- YLu$_{2}$ScO$_{6}$ [P1, triclinic]: SevenNet-0 (machine-learned potential) bulk modulus 150 GPa
- Ir2ZnGe [Fm-3m]: SOGGA bulk modulus 256 GPa
- Zn4SSe2Te [Amm2]: Stillinger-Weber (force field) bulk modulus 80 GPa
- InGa$_{2}$Sb$_{3}$ [I$\bar{4}$m2, tetragonal]: GGA-PBEsol bulk modulus 48 GPa
- NiAsTe [Pmn2$_{1}$, orthorhombic]: SevenNet-l3i5 (machine-learned potential) bulk modulus 90 GPa
- SrGeF$_{6}$ [R$\bar{3}$m, rhombohedral]: PBEsol+U bulk modulus 62 GPa
- BaZn$_{4}$Si$_{3}$ [P4/mmm, tetragonal]: GGA-PBEsol bulk modulus 75 GPa
- Zn$_{2}$Al$_{3}$InO$_{8}$ [R$\bar{3}$m, rhombohedral]: SevenNet-0 (machine-learned potential) bulk modulus 168 GPa
- SrAgI$_{2}$Br [C2, monoclinic]: HSE bulk modulus 20 GPa
- CaPbCl$_{4}$ [P4/mmm, tetragonal]: LDA bulk modulus 50 GPa
- Mo2Ru3Al [P4/mmm]: HSE bulk modulus 283 GPa
- La$_{2}$YScO$_{6}$ [P1, triclinic]: GGA-PBEsol bulk modulus 137 GPa
- Ta2GaC [R3m]: PET-OMat-S (machine-learned potential) bulk modulus 191 GPa
- H$_{2}$InBr$_{5}$ [P1, triclinic]: PET-OMat-S+D3(BJ) (machine-learned potential) bulk modulus 7 GPa
- Hf$_{2}$VCN$_{2}$ [Cm, monoclinic]: GGA-PBEsol bulk modulus 248 GPa
- Ba2SrZn3O6 [C2]: HSE bulk modulus 93 GPa
- YCuGe [P63mc]: GGA-PBEsol bulk modulus 95 GPa
- Nb3Si5As [C2]: GGA-PBEsol bulk modulus 181 GPa
- Cd6ZrO8 [Fm-3m]: GGA-PBEsol bulk modulus 125 GPa
- KLaTe$_{2}$ [R3m, rhombohedral]: PET-MAD-S 1.6 (machine-learned potential) bulk modulus 25 GPa
- MoCu$_{2}$ [I4/mmm, tetragonal]: GGA-PBEsol bulk modulus 205 GPa
- AuAlSe$_{2}$ [P4$_{2}$/m, tetragonal]: vdW-DF2 bulk modulus 11 GPa
- SrLaAg$_{2}$Si$_{2}$ [P$\bar{3}$m1, trigonal]: HSE bulk modulus 63 GPa
- NiAg4Sn [C2/m]: GGA-PBEsol bulk modulus 117 GPa
- Ga$_{4}$NP$_{2}$Sb [R3m, rhombohedral]: SevenNet-l3i5 (machine-learned potential) bulk modulus 69 GPa
- AgCuZnPbTe4 [I-4]: GGA-PBEsol bulk modulus 48 GPa
- CdHgZn2S4 [I-42m]: PET-OMat-S (machine-learned potential) bulk modulus 59 GPa
- BeZnCdTe$_{3}$ [Cc, monoclinic]: GGA-PBEsol bulk modulus 50 GPa
- Ga4BSb5 [I-4]: PET-MAD-S 1.6 (machine-learned potential) bulk modulus 57 GPa
- KTlCu$_{2}$BrCl$_{3}$ [P1, triclinic]: GGA-PBEsol bulk modulus 13 GPa
- Ca$_{3}$InPd$_{4}$ [Im$\bar{3}$m, cubic]: r²SCAN bulk modulus 76 GPa
- CsRb2Br3 [P-3m1]: GGA-PBEsol bulk modulus 13 GPa